First-principles data

Within MEAM (force field), the D011 nickel trialuminide(001) surface (thickness t = 12.0 Å) is found to have a surface energy of 0.88 J/m2. Within DFT-PBEsol, the (001) surface of Au3Ag4Sn2 (C2/m) (16.7 Å film) is found to have a surface energy of 1.07 J/m2. Within PET-OMat-S (machine-learned potential), the RuCr₂V₃(101) surface (P4/mmm) (thickness t = 11.0 Å) is found to have a surface energy of 3.07 J/m2. Within DFT-HSE06, the ZnNiCoGe(110) surface (F4̄3m) (thickness t = 8.1 Å) (remark: doubtful: it includes the strain energy of another functional's geometry) is found to have a surface energy of 1.18 J/m2.